Simulation summary

compound & symmetry & system & theory & remark & result & expt. \\
\hline
GeSb$_2$Se$_4$ & R3m & neutral Se$_{Sb}$ (site 1 of 2), 28-atom cell, chemical potentials of the pure elements & r2SCAN+rVV10 & doubtful: it includes the strain energy of another functional's geometry & defect formation energy 1.37 eV & - \\
YTaO$_4$ & P2$_1$ & (100)-oriented surface, film thickness 15.3 Å & r²SCAN & - & surface energy 1.28 J/m2 & - \\
Nb$_2$C & P$\bar{3}$m1 & (11$\bar{2}$0)-oriented surface, film thickness 7.8 Å & PBE & - & density of states within about 0.2 eV of the Fermi level 0.627 states/eV per atom & - \\
PtNiGeSi & Pmc21 & (010) surface, 6.0 Å film & revPBE & - & work function 4.43 eV & - \\
LiCd & Fd$\bar{3}$m & (311)-oriented surface, film thickness 7.8 Å & SCAN & - & density of states within about 0.2 eV of the Fermi level 0.337 states/eV per atom & - \\
MoCo$_2$B$_4$ & Immm & (100)-oriented surface, film thickness 7.6 Å & PBE & - & surface energy 3.02 J/m2 & - \\
HfZrSi2O8 & I-4m2 & Ta substituting for Hf, 1 in 4 & PBE & - & lattice constant a 6.664 Å; lattice constant c 6.001 Å; mean distance from the doped site to its 8 nearest neighbours 2.182 Å; change in volume per atom -0.202 % & - \\
YScTa$_2$O$_8$ & P2 & neutral Sc$_{Ta}$ (site 2 of 2), 24 atoms per supercell & PBEsol & - & mean outward shift of the defect site's first shell of neighbours 0.093 Å; largest shift of a host atom 0.121 Å & - \\
Hf5ZrAl2N2 & Cm & neutral Hf vacancy (site 2 of 5), 30-atom cell & PBE & - & density of states within about 0.4 eV of the Fermi level 0.520 states/eV per atom & - \\
InGa$_3$S$_4$ & P3m1 & Si$_{Ga}$ (site 1 of 3), site fraction 1/12 & PBE+D3(BJ) & doubtful & calculated widest gap near the Fermi level 1.063 eV & - \\
MnP-type RuP & - & - & LDA & - & density of states within about 0.2 eV of the Fermi level 0.529 states/eV per atom & - \\
Ge$_2$SiC & P3m1 & (11$\bar{2}$0)-oriented surface, film thickness 3.6 Å & PET-MAD-S 1.6 (machine-learned potential) & - & surface energy 0.60 J/m2 & - \\
Na4BaS2Br2 & P4/mmm & neutral O interstitial, 36-atom cell, from the pure elements & PBEsol & - & defect formation energy -1.13 eV & - \\
TaSbO$_5$ & Pm & - & LDA & - & volume 13.5 Å³/atom & - \\
W2Mo2S7Te & Cm & neutral S vacancy (site 2 of 7), 24-atom cell, from the pure elements & r2SCAN+SOC & doubtful: it includes the strain energy of another functional's geometry & defect formation energy 3.41 eV & - \\
Al$_5$P$_4$As & R3m & (11$\bar{2}$0)-oriented surface, film thickness 3.9 Å & LDA & - & electron affinity 3.93 eV & - \\
MgPb & Pmma & (001)-oriented surface, film thickness 21.4 Å & PBEsol & - & calculated band gap 0.00 eV & - \\
beta-Si3N4 & P63/m & O substituting for N (site 2 of 2), 1 in 24 & PBE & - & calculated widest gap near the Fermi level 4.017 eV; calculated gap between filled and empty levels 0.000 eV & undoped Si3N4 (amorphous): band gap 4.8 eV (photoelectron spectroscopy) \\
rock-salt CsBr & - & (001)-oriented surface, film thickness 3.6 Å & LDA & - & calculated band gap 4.94 eV & bulk CsBr (Pm-3m): band gap 7.3 eV \\
WV$_2$MoO$_{10}$ & P$\bar{4}$ & - & SevenNet-l3i5+D3(BJ) (machine-learned potential) & doubtful: it relaxed to a cell whose proportions differ from the given one's by over 8% & bulk modulus 29 GPa & - \\
Mg$_6$S$_3$SeTe$_2$ & Pmm2 & neutral V$_{Mg}$ (site 5 of 6), 24-atom cell, chemical potentials of the pure elements & PBEsol+D3(BJ) & doubtful: it includes the strain energy of another functional's geometry & defect formation energy 5.57 eV & - \\
zinc-blende GaN & F-43m & (110) surface, 7.9 Å film & PBEsol & - & ionization energy 5.79 eV & GaN (P63mc): ionisation energy 7.5 eV (p-type; sum of electron affinity and band gap) \\
K$_2$BrCl & P4/mmm & - & revPBE & - & calculated band gap 4.79 eV & - \\
InGaS2 & P3m1 & sheet, 4 layers & PBE+D3(BJ) & - & mean distance to the nearest neighbour 2.446 Å; height between the outermost atoms 28.61 Å; mean spacing of the layers 7.890 Å & - \\
Nb3CN2 & Immm & (001) surface, 9.4 Å film & PBE & - & work function 3.38 eV & - \\
Au5CuSn6 & P-3m1 & - & SevenNet-l3i5 (machine-learned potential) & - & bulk modulus 69 GPa & - \\
NiCuAl$_2$ & P4/mmm & - & PBE & - & density of states within about 0.2 eV of the Fermi level 0.226 states/eV per atom; mean Fermi velocity 8.772 10⁵ m/s & - \\
Sn$_2$S$_3$Te & R$\bar{3}$m & neutral V$_{Te}$, 24-atom cell, chemical potentials of the pure elements & PBE+D3(BJ) & doubtful: it includes the strain energy of another functional's geometry & defect formation energy 0.93 eV & - \\
iron pyrite (FeS$_2$) & - & (001)-oriented surface, film thickness 5.3 Å & PW91 & doubtful & electron affinity 4.44 eV & - \\
ilmenite-type MnNiO$_3$ & R$\bar{3}$ & neutral V$_{Mn}$, 40-atom cell, chemical potentials of the pure elements & PBEsol & doubtful & defect formation energy 5.72 eV & - \\
SnGe$_3$C$_4$ & Pm & Ga$_{Ge}$ (site 1 of 3), site fraction 1/12 & PBE & - & lattice constant a 5.774 Å; lattice constant b 3.335 Å; lattice constant c 6.028 Å; mean distance from the doped site to its 3 nearest neighbours 2.061 Å; change in volume per atom 0.187 % & - \\
wolframite-type NiWO$_4$ & - & (001)-oriented surface, film thickness 7.3 Å & HSEsol & not the ground state & electron affinity 4.77 eV & - \\